DFT results

Calculations on the neutral lithium vacancy in LiIn5Se8 in F-43m with r2SCAN+rVV10 yield a change in net magnetic moment per vacancy of 0.00 μ_B.
With DFT (r2SCAN), we obtain for a neutral O vacancy in Ge5O(AsO4)6 in R-3 a change in net magnetic moment per vacancy of 0.00 μ_B.
With r2SCAN+rVV10, we obtain for the neutral indium vacancy in AgIn2AlSb2Te2 in P-4m2 a change in net magnetic moment per vacancy of 0.00 μ_B.
Calculations on a neutral O vacancy in Ti4SnO10 in P-1 with DFT (r2SCAN) yield a change in net magnetic moment per vacancy of 0.00 μ_B.
With r2SCAN+rVV10, we obtain for a neutral Sr vacancy in Sr3As8Te3 in Pmn21 a change in net magnetic moment per vacancy of 0.00 μ_B.
Calculations on the neutral niobium vacancy in monoclinic SrNb2O6 with DFT (r2SCAN) yield a change in net magnetic moment per vacancy of 1 μ_B.
With DFT (r2SCAN), we obtain for the neutral nitrogen vacancy in CdGa39N40 in I-4 a change in net magnetic moment per vacancy of 0.00 μ_B.
With r2SCAN+rVV10, we obtain for a neutral Ag vacancy in Cs2AgCl3 in Pnma a change in net magnetic moment per vacancy of 0.76 μ_B.